| compound | symmetry | system | method | remark | formation energy [eV per atom] | measured |
|---|---|---|---|---|---|---|
| TiNi3 | P63/mmc | - | RPA@PBEsol | doubtful: it includes the strain energy of another functional's geometry | -0.4 | TiNi3 (hexagonal, P63/mmc): formation enthalpy = -139.3 kJ/mol, or -0.3609 eV/atom (298 K) |
| BiSbOS2 | Cmc21 | - | DFT-PBEsol | - | -0.6 | - |
| Hf₄TaSb₄ | I4/m | - | DFT-r2SCAN | - | -0.5 | - |
| TaSn₂SSe₅ | Cm | 2D sheet, 1 layer | rev-vdW-DF2 | doubtful: it includes the strain energy of another functional's geometry | -0.4 | - |
| TiVNi₂Si₃Ge | C2/m | - | N12 | doubtful: it includes the strain energy of another functional's geometry | -0.6 | - |
| In₂Ga₂AsSb₃ | P3m1 | - | DFT-HSE06 | doubtful: it includes the strain energy of another functional's geometry | -0.2 | - |
| CaMgAgInSe₄ | I4̄ | - | DFT-PBEsol | - | -0.9 | - |
| KLiPdCl₆ | P312 | - | DFT-PBEsol | - | -1.1 | - |